Computed values

IrSnSr (C2/m) was studied in r2SCAN meta-GGA, where its second-order elastic constant C11 equals 70.0 GPa, its second-order elastic constant C12 equals 52.5 GPa, its second-order elastic constant C13 equals 30.6 GPa, its second-order elastic constant C22 equals 110 GPa, its second-order elastic constant C23 equals 24.6 GPa and its second-order elastic constant C33 equals 86.6 GPa.